According to r2SCAN+D3(BJ)-ATM, Li substituting for Ag in AgCu7 [Cmmm] (1 in 4) has a density of states N(E) averaged over approximately EF ± 0.4 eV of 0.281 states/eV per atom.
At the r²SCAN level, Co8MoNbTa2 [No. 156] shows a density of states N(E) averaged over approximately EF ± 0.4 eV of 1.108 states/eV per atom, a spin polarisation near the Fermi level of -27.28 % and a highest spin moment of any atom of 1.791 Bohr magnetons.
According to optPBE-vdW, a Ga substitutional on In (GaIn) (11-fold site) in In4Ni2Sc3 [No. 174] (on 1 of 12 sublattice sites) has a density of states N(E) averaged over approximately EF ± 0.4 eV of 0.450 states/eV per atom.
At the HSEsol level, a Bi substitutional on Ge (BiGe) in GeS2SiY4 [No. 119] (on 1 of 4 sublattice sites) shows a density of states N(E) averaged over approximately EF ± 0.4 eV of 0.127 states/eV per atom.
At the optB88-vdW level, V3Mo5N8 [P-3m1] shows a density of states N(E) averaged over approximately EF ± 0.4 eV of 0.497 states/eV per atom.
According to WC, Fe13Si2 [No. 12] has a density of states N(E) averaged over approximately EF ± 0.4 eV of 0.816 states/eV per atom, a spin polarisation near the Fermi level of 13.76 % and a highest spin moment of any atom of 2.311 Bohr magnetons.
According to HSE12, Ca2MgP3Pt7 [No. 119] has a density of states N(E) averaged over approximately EF ± 0.4 eV of 0.212 states/eV per atom.
At the HSE level, neutral Ba on the Y site (BaY) in BaGe2YZn2 [No. 194] (calculated in a cell of 36 atoms) shows a density of states N(E) averaged over approximately EF ± 0.4 eV of 0.441 states/eV per atom.
At the r2SCAN+SOC level, a neutral Mo-site vacancy (VMo) (12-fold site) in MoW [No. 146] (calculated in a cell of 32 atoms) shows a density of states N(E) averaged over approximately EF ± 0.4 eV of 0.542 states/eV per atom.
According to r2SCAN+rVV10, a Lu substitutional on Cd (LuCd) in cadmium(II) oxide (CdO) [No. 225] (with 12.5% lutetium) has a density of states N(E) averaged over approximately EF ± 0.4 eV of 0.076 states/eV per atom.
According to HSE06+D3(BJ), a neutral W-site vacancy (v_W) (site 1 of 3) in S4Se4VW3 [No. 8] (calculated in a cell of 24 atoms) (remark: doubtful: the cells may be in different spin or electronic states, so their differences needn't come from the stated change) has a density of states N(E) averaged over approximately EF ± 0.4 eV of 0.247 states/eV per atom.
At the AM05 level, Bi2GeRh3 [No. 8] shows a density of states N(E) averaged over approximately EF ± 0.4 eV of 0.546 states/eV per atom.
At the HSE level, CuSn4 [Ccce] shows a density of states N(E) averaged over approximately EF ± 0.4 eV of 0.379 states/eV per atom and a maximum phonon frequency at Γ (simulation cell) of 153.5 cm-1.
According to r2SCAN+rVV10, Mo5W3 [No. 99] has a density of states N(E) averaged over approximately EF ± 0.4 eV of 0.543 states/eV per atom.
At the r²SCAN level, a neutral Sn-site vacancy (VSn) in AuCu3-type lanthanum tristannide (calculated in a cell of 32 atoms) shows a density of states N(E) averaged over approximately EF ± 0.4 eV of 0.509 states/eV per atom.
At the MS0 level, Ag5Pd2 [No. 12] shows a density of states N(E) averaged over approximately EF ± 0.4 eV of 0.288 states/eV per atom.
At the GGA-PBEsol level, AlIrO4 [No. 109] shows a density of states N(E) averaged over approximately EF ± 0.4 eV of 0.327 states/eV per atom.
According to GGA-PBEsol, a Cl substitutional on S (ClS) (4-fold site) in Co8RuS8 [No. 139] (on 1 of 16 sublattice sites) has a density of states N(E) averaged over approximately EF ± 0.4 eV of 0.550 states/eV per atom.
According to HSE, AgBaMg [No. 129] has a density of states N(E) averaged over approximately EF ± 0.4 eV of 0.637 states/eV per atom.
According to AM05, a Sb substitutional on Co (Sb_Co) in A15 CoV3 (on 1 of 8 sublattice sites) has a density of states N(E) averaged over approximately EF ± 0.4 eV of 1.153 states/eV per atom.
At the DFT-LDA level, NiY2Zn7 [No. 115] shows a density of states N(E) averaged over approximately EF ± 0.4 eV of 0.603 states/eV per atom.
At the r²SCAN level, a neutral C-site vacancy (VC) (next to 4 Hf and 2 Zr) in C5HfZr4 [No. 139] (calculated in a cell of 50 atoms) shows a density of states N(E) averaged over approximately EF ± 0.4 eV of 0.135 states/eV per atom.
According to GGA-PBEsol, a neutral Sn vacancy (site 1 of 3) in Ba2Pd3AuSn4 [P-4m2] (30-atom cell) has a density of states N(E) averaged over approximately EF ± 0.4 eV of 0.571 states/eV per atom.
At the optB88-vdW level, Ni substituting for Fe in TiFePt2 [P4/mmm] (1 in 8) (remark: doubtful) shows a density of states N(E) averaged over approximately EF ± 0.4 eV of 0.568 states/eV per atom, a spin polarisation near the Fermi level of -74.05 %, a M_tot per cell of 12.85 Bohr magnetons and a highest spin moment of any atom of 2.374 Bohr magnetons.
At the r2SCAN+D3(BJ) level, L21 Cu2GaSc shows a density of states N(E) averaged over approximately EF ± 0.4 eV of 0.322 states/eV per atom.
According to GFN1-xTB (tight binding), a sheet of TiS2 has a density of states N(E) averaged over approximately EF ± 0.4 eV of 0.744 states/eV per atom.
According to HSE, a neutral Cu-site vacancy (VCu) in Al2CuMo5 [No. 115] (calculated in a cell of 32 atoms) has a density of states N(E) averaged over approximately EF ± 0.4 eV of 0.423 states/eV per atom.
According to HSEsol, a neutral Ge-site vacancy (VGe) (next to 5 Ge, 2 Mo and 3 Ti) in Ge6Mo2Ti [No. 21] (calculated in a cell of 36 atoms) has a density of states N(E) averaged over approximately EF ± 0.4 eV of 0.297 states/eV per atom.
At the r²SCAN level, Hg substituting for In in Ca2Zn3In [Cm] (1 in 4) shows a density of states N(E) averaged over approximately EF ± 0.4 eV of 0.460 states/eV per atom.
At the HSE03 level, a neutral Si-site vacancy (VSi) (site 5 of 15) in Si15Sn [No. 156] (calculated in a cell of 64 atoms) shows a density of states N(E) averaged over approximately EF ± 0.4 eV of 0.077 states/eV per atom.
At the r2SCAN-L level, a neutral Cu-site vacancy (VCu) (site 4 of 5) in Cu14InZn [No. 123] (calculated in a cell of 32 atoms) shows a density of states N(E) averaged over approximately EF ± 0.4 eV of 0.301 states/eV per atom.
According to BEEF-vdW, Ag3CuIn8 [No. 89] has a density of states N(E) averaged over approximately EF ± 0.4 eV of 0.386 states/eV per atom.